Relaxed structures from a DFT study of interstitial Zn at the Sb core of the 90° Shockley partial in GaSb (F-43m)

They can include metastable forms and reference structures, such as a clean host or a free molecule. Learned potentials proposed many of the starting structures, and made any amorphous part.

The defect in the dipole's cell (Ga288Sb288Zn), relaxed in r2SCAN:
577
Lattice="21.2393 -21.3152 0.0118 23.7565 21.3152 -0.032 0 0 17.3492" pbc="T T T"
Sb 22.1 -18.211 0.039
Ga 24.578 -17.308 0.029
Sb 16.955 -14.652 0.016
Sb 24.47 -14.649 0.015
Ga 19.463 -13.762 0.019
Ga 26.938 -13.712 0.003
Sb 11.87 -11.12 0.01
Sb 19.435 -11.098 0.011
Ga 21.944 -10.212 0.004
Sb 21.988 -7.552 0.003
Ga 16.981 -6.663 0
Ga 24.495 -6.654 -0.006
Ga 9.313 -6.627 0.015
Sb 9.226 -3.957 0.023
Sb 24.625 -3.996 -0.004
Ga 34.461 -3.311 0.029
Ga 4.17 -3.102 0.032
Ga 19.661 -3.124 -0.003
Sb 20.014 -0.475 -0.006
Sb 41.432 -0.472 0.046
Ga 38.955 0.447 0.014
Sb 22.841 3.092 -0.014
Sb 38.324 3.054 0.005
Sb 15.507 3.226 -0.006
Ga 17.985 4.041 -0.008
Ga 40.821 4.003 0.002
Sb 18.063 6.673 -0.015
Sb 25.492 6.658 -0.016
Ga 20.546 7.552 -0.007
Sb 20.581 10.198 -0.001
Sb 28.061 10.213 -0.015
Ga 23.067 11.098 -0.009
Ga 30.578 11.099 -0.021
Sb 23.041 13.753 -0.003
Sb 30.562 13.771 -0.015
Ga 18.077 14.561 -0.019
Ga 25.531 14.652 -0.004
Sb 25.433 17.311 0.003
Ga 20.438 18.175 0.006
Sb 3.812 -0.442 0.127
Ga 8.604 0.436 0.086
Ga 1.283 0.455 0.092
Sb 34.981 -0.722 0.278
Ga 14.938 0.666 0.339
Ga 12.653 0.66 1.346
Sb 37.49 -0.668 1.869
Sb 13.235 -3.873 2.006
Sb 11.863 3.152 2.025
Sb 30.619 -11.083 2.137
Ga 13.176 -6.566 2.096
Ga 28.217 -6.649 2.149
Sb 28.328 -3.996 2.148
Ga 38.008 -3.252 2.123
Ga 15.862 -3.059 2.143
Sb 31.047 -0.457 2.095
Ga 26.234 0.456 2.127
Sb 26.597 3.105 2.14
Ga 36.823 3.826 2.114
Ga 29.156 3.982 2.112
Ga 7.024 4.062 2.128
Ga 14.277 4.142 2.126
Sb 36.846 6.543 2.148
Sb 29.268 6.653 2.137
Ga 31.811 7.514 2.124
Ga 9.407 7.602 2.098
Sb 16.86 10.171 2.145
Sb 31.856 10.206 2.14
Sb 18.341 -18.226 2.207
Ga 20.838 -17.315 2.211
Sb 20.72 -14.66 2.189
Sb 28.177 -14.612 2.154
Ga 15.616 -13.828 2.179
Ga 23.216 -13.764 2.181
Sb 15.633 -11.134 2.173
Sb 23.188 -11.105 2.172
Ga 33.115 -10.257 2.151
Ga 10.617 -10.181 2.181
Ga 18.156 -10.232 2.182
Ga 25.679 -10.197 2.169
Sb 18.208 -7.555 2.187
Sb 33.107 -7.629 2.154
Sb 10.639 -7.479 2.177
Sb 25.721 -7.544 2.163
Ga 35.61 -6.867 2.178
Ga 20.736 -6.674 2.175
Sb 35.604 -4.259 2.189
Sb 5.473 -3.969 2.204
Sb 20.87 -4.009 2.182
Ga 23.399 -3.105 2.164
Ga 30.829 -3.113 2.151
Ga 7.981 -3.025 2.236
Sb 23.697 -0.451 2.171
Sb 16.407 -0.44 2.238
Ga 18.901 0.428 2.194
Ga 33.538 0.404 2.17
Ga 42.546 0.452 2.24
Sb 34.188 3.007 2.153
Sb 4.587 3.103 2.184
Sb 19.142 3.084 2.159
Ga 21.636 3.985 2.161
Sb 21.761 6.644 2.16
Sb 14.342 6.755 2.154
Ga 16.845 7.541 2.152
Ga 24.259 7.549 2.155
Sb 24.309 10.212 2.161
Ga 19.334 11.078 2.164
Ga 26.813 11.108 2.155
Sb 19.302 13.726 2.172
Sb 26.8 13.773 2.163
Ga 21.78 14.622 2.164
Ga 29.307 14.678 2.162
Sb 21.679 17.274 2.174
Ga 24.145 18.185 2.17
Sb 23.809 20.845 2.2
Ga 5.106 0.461 2.276
Sb 7.691 -0.358 2.425
Sb 12.672 -0.385 3.874
Ga 12.084 -2.984 4.227
Ga 10.665 4.107 4.225
Sb 10.645 6.738 4.249
Sb 24.468 -14.652 4.347
Ga 26.948 -13.749 4.337
Sb 11.867 -11.127 4.349
Sb 19.412 -11.146 4.345
Sb 26.913 -11.096 4.331
Ga 14.377 -10.186 4.332
Ga 21.924 -10.242 4.34
Ga 29.398 -10.202 4.312
Sb 21.981 -7.576 4.337
Sb 29.417 -7.557 4.318
Sb 14.409 -7.487 4.304
Ga 24.485 -6.662 4.329
Ga 31.911 -6.705 4.319
Sb 31.973 -4.061 4.32
Sb 24.62 -4.004 4.329
Sb 39.224 -4.04 4.344
Ga 34.455 -3.22 4.321
Ga 19.621 -3.105 4.348
Ga 27.128 -3.096 4.316
Sb 34.611 -0.572 4.334
Sb 41.275 -0.53 4.338
Sb 27.405 -0.442 4.311
Zn 37.066 0.349 4.303
Ga 29.916 0.466 4.289
Sb 38.078 2.939 4.349
Sb 15.428 3.097 4.272
Sb 22.85 3.092 4.329
Sb 30.356 3.103 4.313
Sb 8.195 3.226 4.329
Ga 40.701 3.896 4.317
Ga 17.919 3.963 4.321
Ga 25.372 4.002 4.314
Ga 32.94 3.953 4.323
Sb 18.037 6.616 4.318
Sb 33.039 6.629 4.32
Sb 25.505 6.666 4.32
Ga 20.524 7.521 4.326
Ga 35.587 7.483 4.324
Ga 13.122 7.597 4.324
Ga 28.027 7.563 4.31
Sb 13.117 10.219 4.317
Sb 20.564 10.177 4.327
Sb 28.086 10.235 4.319
Ga 15.631 11.002 4.322
Ga 23.052 11.082 4.33
Ga 30.608 11.142 4.31
Sb 15.623 13.62 4.32
Sb 23.023 13.741 4.337
Sb 30.628 13.831 4.32
Ga 18.054 14.622 4.334
Ga 25.516 14.629 4.33
Sb 25.41 17.286 4.334
Sb 22.112 -18.22 4.369
Ga 24.589 -17.305 4.363
Sb 16.887 -14.733 4.35
Ga 19.413 -13.82 4.354
Ga 16.953 -6.629 4.353
Ga 9.396 -6.511 4.355
Sb 17.048 -3.953 4.363
Sb 9.425 -3.798 4.362
Ga 4.137 -3.121 4.363
Sb 3.774 -0.461 4.373
Sb 19.965 -0.454 4.426
Ga 1.26 0.443 4.377
Ga 15.156 0.423 4.391
Ga 22.504 0.44 4.368
Ga 20.457 18.16 4.36
Ga 8.802 0.663 4.69
Ga 11.081 0.65 5.697
Ga 39.496 0.978 5.837
Sb 11.817 3.143 6.373
Ga 9.414 7.579 6.435
Sb 18.28 -18.305 6.526
Ga 20.796 -17.355 6.519
Sb 20.701 -14.688 6.521
Sb 28.172 -14.608 6.519
Ga 15.605 -13.837 6.518
Ga 23.202 -13.784 6.515
Sb 15.63 -11.142 6.495
Sb 23.177 -11.12 6.509
Sb 30.619 -11.099 6.473
Ga 33.108 -10.252 6.492
Ga 10.615 -10.181 6.516
Ga 18.154 -10.244 6.509
Ga 25.67 -10.207 6.495
Sb 18.215 -7.571 6.502
Sb 25.71 -7.551 6.499
Sb 33.101 -7.629 6.486
Sb 10.637 -7.482 6.521
Ga 35.605 -6.871 6.482
Ga 20.74 -6.683 6.503
Ga 28.207 -6.656 6.487
Ga 13.171 -6.568 6.492
Sb 35.588 -4.261 6.463
Sb 5.449 -4.005 6.517
Sb 20.878 -4.02 6.5
Sb 28.31 -4.001 6.491
Sb 13.223 -3.873 6.48
Ga 7.944 -3.053 6.511
Ga 23.407 -3.114 6.5
Ga 30.807 -3.121 6.483
Sb 23.736 -0.462 6.513
Sb 31.011 -0.465 6.497
Ga 42.572 0.341 6.499
Ga 33.504 0.378 6.478
Ga 26.245 0.467 6.497
Sb 34.159 2.999 6.5
Sb 4.584 3.114 6.52
Sb 19.115 3.076 6.5
Sb 26.586 3.116 6.495
Ga 36.794 3.838 6.517
Ga 14.3 4.006 6.459
Ga 21.625 3.972 6.494
Ga 29.128 4.011 6.488
Ga 7.032 4.07 6.523
Sb 36.829 6.549 6.513
Sb 21.754 6.635 6.494
Sb 14.323 6.657 6.476
Sb 29.257 6.675 6.491
Ga 16.821 7.498 6.486
Ga 24.257 7.536 6.491
Ga 31.79 7.557 6.487
Sb 16.855 10.134 6.487
Sb 24.306 10.198 6.495
Sb 31.846 10.234 6.49
Ga 19.327 11.064 6.491
Ga 26.811 11.09 6.492
Sb 19.3 13.717 6.495
Sb 26.789 13.753 6.495
Ga 21.777 14.622 6.511
Ga 29.295 14.648 6.487
Sb 21.686 17.278 6.532
Ga 24.164 18.174 6.514
Ga 37.998 -3.283 6.569
Ga 15.815 -3.02 6.555
Sb 7.354 -0.435 6.615
Ga 18.667 0.434 6.59
Ga 4.878 0.453 6.571
Sb 23.883 20.833 6.55
Sb 16.065 -0.358 6.74
Sb 37.439 -0.701 6.854
Sb 11.072 -0.416 8.204
Sb 34.841 -0.709 8.445
Ga 29.398 -10.204 8.641
Sb 14.442 -7.534 8.638
Sb 31.961 -4.079 8.644
Ga 34.456 -3.314 8.624
Ga 11.728 -3.012 8.554
Ga 10.679 4.091 8.559
Sb 10.635 6.721 8.604
Ga 13.121 7.567 8.64
Sb 13.114 10.198 8.641
Ga 15.622 11 8.649
Sb 15.613 13.622 8.641
Sb 22.098 -18.221 8.694
Ga 24.574 -17.312 8.691
Sb 16.931 -14.683 8.685
Sb 24.467 -14.654 8.683
Ga 19.442 -13.78 8.687
Ga 26.935 -13.716 8.673
Sb 11.865 -11.112 8.694
Sb 19.424 -11.113 8.682
Sb 26.906 -11.074 8.667
Ga 14.389 -10.217 8.666
Ga 21.935 -10.222 8.677
Sb 21.981 -7.559 8.678
Sb 29.419 -7.561 8.651
Ga 16.979 -6.664 8.673
Ga 24.489 -6.659 8.672
Ga 31.914 -6.718 8.655
Ga 9.313 -6.627 8.691
Sb 39.239 -4.12 8.73
Sb 9.227 -3.957 8.698
Sb 17.108 -3.999 8.669
Sb 24.617 -3.999 8.677
Ga 4.176 -3.11 8.704
Ga 19.66 -3.124 8.675
Ga 27.127 -3.092 8.667
Sb 20.014 -0.475 8.679
Sb 41.299 -0.478 8.727
Sb 27.397 -0.437 8.688
Ga 22.534 0.439 8.676
Ga 29.905 0.474 8.686
Sb 38.261 3.029 8.667
Sb 8.258 3.113 8.662
Sb 22.842 3.091 8.67
Sb 30.356 3.11 8.667
Sb 15.509 3.227 8.67
Ga 17.989 4.041 8.667
Ga 25.364 3.997 8.673
Ga 32.936 3.971 8.653
Ga 40.784 3.965 8.664
Sb 33.037 6.644 8.663
Sb 18.065 6.673 8.664
Sb 25.494 6.658 8.668
Ga 28.013 7.546 8.671
Ga 35.583 7.504 8.676
Ga 20.548 7.554 8.66
Sb 20.579 10.202 8.661
Sb 28.061 10.212 8.669
Ga 23.069 11.092 8.665
Ga 30.578 11.097 8.671
Sb 23.042 13.747 8.672
Sb 30.563 13.769 8.667
Ga 18.07 14.556 8.681
Ga 25.535 14.64 8.67
Sb 25.441 17.296 8.678
Ga 20.421 18.179 8.695
Sb 3.828 -0.449 8.798
Ga 1.306 0.449 8.757
Ga 8.605 0.433 8.759
Ga 38.713 0.392 8.875
Ga 14.941 0.667 9.012
Ga 12.654 0.661 10.018
Sb 13.234 -3.871 10.681
Ga 33.755 0.413 10.658
Sb 11.862 3.152 10.7
Sb 28.176 -14.612 10.825
Ga 23.224 -13.757 10.849
Sb 15.642 -11.124 10.843
Sb 23.195 -11.098 10.844
Sb 30.619 -11.084 10.809
Ga 33.116 -10.259 10.824
Ga 25.686 -10.191 10.842
Sb 33.111 -7.631 10.823
Sb 25.73 -7.537 10.838
Ga 35.616 -6.871 10.82
Ga 13.176 -6.563 10.77
Ga 28.229 -6.643 10.824
Sb 35.613 -4.265 10.795
Sb 28.347 -3.987 10.825
Ga 15.86 -3.059 10.817
Ga 23.401 -3.101 10.849
Ga 30.855 -3.103 10.815
Sb 31.196 -0.455 10.783
Ga 42.568 0.462 10.837
Sb 34.267 3.032 10.78
Sb 19.139 3.086 10.838
Sb 26.596 3.108 10.847
Ga 36.91 3.838 10.838
Ga 21.632 3.988 10.839
Ga 7.02 4.062 10.799
Ga 14.276 4.142 10.802
Sb 21.758 6.646 10.832
Sb 36.868 6.552 10.833
Sb 29.266 6.658 10.846
Sb 14.341 6.755 10.832
Ga 16.843 7.544 10.833
Ga 9.406 7.601 10.77
Ga 24.256 7.55 10.835
Sb 16.858 10.174 10.831
Sb 24.308 10.211 10.837
Sb 31.856 10.21 10.843
Ga 19.34 11.058 10.837
Ga 26.812 11.11 10.837
Sb 19.315 13.7 10.848
Sb 26.801 13.774 10.843
Ga 21.783 14.621 10.838
Ga 29.308 14.679 10.841
Sb 21.684 17.275 10.846
Ga 24.15 18.183 10.837
Sb 23.823 20.845 10.847
Sb 18.361 -18.211 10.861
Ga 20.852 -17.305 10.861
Sb 20.731 -14.65 10.853
Ga 15.635 -13.815 10.856
Ga 10.615 -10.172 10.865
Ga 18.164 -10.223 10.854
Sb 10.637 -7.472 10.855
Sb 18.212 -7.548 10.859
Ga 20.74 -6.669 10.85
Sb 5.475 -3.968 10.881
Sb 20.872 -4.005 10.86
Ga 38.02 -3.261 10.913
Ga 7.983 -3.024 10.911
Sb 16.401 -0.439 10.915
Sb 23.698 -0.447 10.877
Ga 18.894 0.429 10.873
Ga 5.112 0.463 10.949
Ga 26.237 0.458 10.88
Sb 4.582 3.103 10.852
Ga 29.155 3.988 10.863
Ga 31.809 7.519 10.859
Sb 37.505 -0.672 11.137
Sb 7.695 -0.357 11.1
Sb 12.664 -0.383 12.547
Sb 34.974 -0.71 12.715
Ga 34.469 -3.308 12.95
Ga 12.082 -2.983 12.903
Sb 15.424 3.097 12.948
Ga 10.662 4.11 12.9
Sb 10.643 6.742 12.924
Sb 22.111 -18.203 13.036
Ga 24.589 -17.299 13.033
Sb 16.962 -14.659 13.02
Sb 24.473 -14.644 13.019
Ga 19.468 -13.766 13.023
Ga 26.953 -13.744 13.01
Sb 11.874 -11.122 13.024
Sb 19.443 -11.104 13.017
Sb 26.92 -11.09 13.005
Ga 14.385 -10.178 13.002
Ga 21.95 -10.215 13.013
Ga 29.405 -10.197 12.985
Sb 21.999 -7.554 13.01
Sb 29.432 -7.553 12.992
Sb 14.411 -7.482 12.977
Ga 31.926 -6.695 12.988
Ga 16.955 -6.624 13.026
Ga 24.504 -6.647 13.005
Ga 9.395 -6.506 13.033
Sb 31.961 -4.052 13.005
Sb 17.047 -3.95 13.037
Sb 24.644 -3.991 13.003
Sb 9.423 -3.794 13.04
Ga 4.137 -3.113 13.035
Ga 19.619 -3.103 13.023
Ga 27.155 -3.085 13
Sb 3.772 -0.452 13.042
Sb 41.449 -0.472 13.02
Sb 27.535 -0.446 12.997
Ga 38.962 0.417 13.014
Ga 1.259 0.459 13.036
Sb 30.431 3.047 13.011
Sb 38.333 3.037 12.992
Sb 22.842 3.096 13.01
Sb 8.19 3.229 13.003
Ga 33.045 3.842 13.017
Ga 17.913 3.965 12.999
Ga 25.363 4.007 13.007
Ga 40.823 3.996 12.993
Sb 18.033 6.618 12.998
Sb 33.085 6.558 13.016
Sb 25.499 6.671 13.003
Ga 20.522 7.513 13.001
Ga 35.612 7.49 13.002
Ga 13.121 7.604 13
Ga 28.018 7.573 13.002
Sb 13.117 10.229 12.994
Sb 20.569 10.165 13.002
Sb 28.083 10.243 13.003
Ga 15.624 11.034 13.001
Ga 23.052 11.082 13.004
Ga 30.605 11.151 13
Sb 15.614 13.659 12.998
Sb 23.028 13.741 13.009
Sb 30.626 13.838 13.003
Ga 18.083 14.562 13.024
Ga 25.516 14.64 13.006
Sb 25.41 17.299 13.01
Ga 20.448 18.175 13.015
Sb 39.259 -4.116 13.061
Sb 19.954 -0.452 13.106
Ga 15.147 0.423 13.067
Ga 22.488 0.445 13.056
Ga 30.126 0.376 13.094
Ga 8.798 0.667 13.367
Ga 11.076 0.652 14.375
Sb 11.813 3.146 15.048
Sb 30.632 -11.081 15.149
Ga 26.284 0.454 15.143
Ga 14.297 4.009 15.135
Ga 29.165 3.992 15.15
Ga 9.419 7.594 15.111
Sb 18.352 -18.214 15.209
Ga 20.844 -17.31 15.209
Sb 20.731 -14.65 15.198
Sb 28.176 -14.599 15.195
Ga 15.678 -13.771 15.185
Ga 23.226 -13.76 15.192
Sb 15.662 -11.095 15.168
Sb 23.194 -11.1 15.184
Ga 10.617 -10.182 15.189
Ga 18.183 -10.213 15.183
Ga 25.685 -10.193 15.171
Ga 33.12 -10.216 15.168
Sb 33.125 -7.585 15.167
Sb 10.637 -7.483 15.196
Sb 18.229 -7.548 15.177
Sb 25.728 -7.539 15.173
Ga 35.624 -6.778 15.171
Ga 20.754 -6.668 15.177
Ga 13.171 -6.569 15.167
Ga 28.226 -6.645 15.163
Sb 35.616 -4.15 15.168
Sb 5.444 -3.993 15.194
Sb 20.889 -4.009 15.172
Sb 28.346 -3.998 15.164
Sb 13.221 -3.874 15.155
Ga 38.028 -3.151 15.193
Ga 23.418 -3.105 15.169
Ga 7.942 -3.047 15.188
Ga 15.812 -3.022 15.23
Ga 30.815 -3.027 15.164
Sb 23.76 -0.456 15.172
Sb 31.521 -0.495 15.162
Sb 37.889 -0.476 15.19
Ga 35.337 0.394 15.178
Ga 4.868 0.46 15.247
Ga 42.59 0.458 15.212
Sb 34.486 2.974 15.163
Sb 4.579 3.122 15.196
Sb 19.107 3.074 15.175
Sb 26.609 3.108 15.16
Ga 37.007 3.929 15.165
Ga 21.614 3.975 15.17
Ga 7.03 4.077 15.199
Sb 21.748 6.637 15.173
Sb 36.928 6.612 15.165
Sb 14.32 6.66 15.151
Sb 29.268 6.661 15.159
Ga 16.815 7.511 15.162
Ga 24.248 7.543 15.167
Ga 31.809 7.525 15.151
Sb 16.849 10.149 15.163
Sb 24.302 10.204 15.171
Sb 31.856 10.213 15.16
Ga 19.336 11.036 15.172
Ga 26.804 11.103 15.168
Sb 19.323 13.678 15.178
Sb 26.786 13.765 15.172
Ga 21.784 14.628 15.179
Ga 29.29 14.66 15.163
Sb 21.692 17.287 15.187
Ga 24.159 18.2 15.185
Sb 23.875 20.868 15.208
Sb 7.347 -0.429 15.293
Ga 18.653 0.433 15.265
Sb 16.055 -0.359 15.416
Sb 11.07 -0.416 16.882
Ga 11.728 -3.013 17.229
Ga 30.023 0.384 17.16
Ga 10.679 4.095 17.235
Sb 26.911 -11.069 17.345
Ga 14.393 -10.216 17.341
Ga 29.403 -10.196 17.319
Sb 29.43 -7.553 17.329
Sb 14.443 -7.534 17.314
Ga 31.921 -6.692 17.339
Sb 31.958 -4.055 17.321
Sb 39.253 -4.117 17.329
Sb 17.109 -3.998 17.344
Ga 27.136 -3.089 17.324
Sb 27.464 -0.445 17.31
Ga 22.533 0.439 17.326
Sb 30.405 3.048 17.294
Sb 8.257 3.117 17.337
Ga 33.011 3.866 17.279
Ga 25.363 3.996 17.323
Sb 33.071 6.574 17.297
Sb 10.635 6.726 17.28
Ga 28.011 7.548 17.325
Ga 35.6 7.492 17.321
Ga 13.121 7.576 17.314
Sb 13.115 10.209 17.315
Ga 15.618 11.029 17.325
Sb 15.607 13.659 17.326
